First-principles data

IrRh5Co6Ta4 (I-4m2) was studied in r2SCAN, where its ΔEf equals -0.35 eV atom⁻¹.
Within r2SCAN, Be3B2O3N2 (R3m) is found to have a ΔEf of -2.23 eV atom⁻¹.
Within r2SCAN, Lu2Sc2Si2C (I4/mmm) is found to have a ΔEf of -0.82 eV atom⁻¹.
CdPbO2 (C2/c) was studied in r2SCAN, where its ΔEf equals -1.14 eV atom⁻¹.
Within r2SCAN, Mo4LaNa3O12 (Im-3) is found to have a ΔEf of -2.37 eV atom⁻¹.
Ta3Bi2RbCs2O12 (P21/m) was studied in r2SCAN+rVV10, where its ΔEf equals -2.44 eV atom⁻¹.
Pd5Te (C2/m) was studied in r2SCAN, where its ΔEf equals -0.21 eV atom⁻¹.
Within r2SCAN, MnFe6Ge6 (P6/mmm) is found to have a ΔEf of -0.04 eV atom⁻¹.
VTiRbS4 (Cm) was studied in r2SCAN, where its ΔEf equals -1.45 eV atom⁻¹.
Au4BiSb4P7F48 (P1) was studied in HSE06+D3, where its ΔEf equals -2.27 eV atom⁻¹.
TiAl2Li2Si3O12 (P21) was studied in r2SCAN, where its ΔEf equals -3.04 eV atom⁻¹.
IrVZr (Amm2) was studied in r2SCAN, where its ΔEf equals -0.68 eV atom⁻¹.
NiMgSi (Pnma) was studied in r2SCAN, where its ΔEf equals -0.43 eV atom⁻¹.
Within r2SCAN, AcNdON (P4/mmm) is found to have a ΔEf of -2.20 eV atom⁻¹.
BiHSe2O6 (Cc) was studied in r2SCAN+rVV10, where its ΔEf equals -1.02 eV atom⁻¹.
MoTaTeF15 (P-3) was studied in r2SCAN+rVV10, where its ΔEf equals -2.83 eV atom⁻¹.
SrGeB2O6 (R-3) was studied in r2SCAN+rVV10, where its ΔEf equals -2.64 eV atom⁻¹.
Within r2SCAN, Zr10Hf5YLiO30 (P1) is found to have a ΔEf of -3.56 eV atom⁻¹.
Within r2SCAN+rVV10, ThLa2RbSb2Te2 (R-3m) is found to have a ΔEf of -1.52 eV atom⁻¹.
Within r2SCAN+rVV10, K2Ta3Ru8In2Sn5 (P-4m2) is found to have a ΔEf of -0.30 eV atom⁻¹.
Within HSE06, PbO (C2/c) is found to have a ΔEf of -1.01 eV atom⁻¹. Measurements on PbO (phase not stated) find a formation enthalpy of -52.46 kcal/mol (291 K).
Within r2SCAN, CsBeSiH5 (P21/c) is found to have a ΔEf of -0.20 eV atom⁻¹.
SnTh2O5 (P4/nmm) was studied in r2SCAN, where its ΔEf equals -3.46 eV atom⁻¹.
PtGaSe (Pmn21) was studied in r2SCAN, where its ΔEf equals -0.50 eV atom⁻¹.
GeH6C2P2O6 (P63) was studied in r2SCAN+rVV10, where its ΔEf equals -1.24 eV atom⁻¹.
Ti7Hg3C6 (P-3m1) was studied in r2SCAN, where its ΔEf equals -0.78 eV atom⁻¹.
Within HSE06, Nb6Mg2Ba7O24 (R-3m) is found to have a ΔEf of -2.97 eV atom⁻¹.
Al2RhLi (Fm-3m) was studied in r2SCAN+rVV10, where its ΔEf equals -0.72 eV atom⁻¹.
Within r2SCAN+D4, H2Si2O3 (C2) is found to have a ΔEf of -1.94 eV atom⁻¹.
Within r2SCAN, Sn2In2O7 (Pnma) is found to have a ΔEf of -1.79 eV atom⁻¹.
Within optB86b-vdW, CuAu7Se8O24 (P1) is found to have a ΔEf of -0.52 eV atom⁻¹.
Al18Zn5O32 (R3m) was studied in HSE06, where its ΔEf equals -2.86 eV atom⁻¹.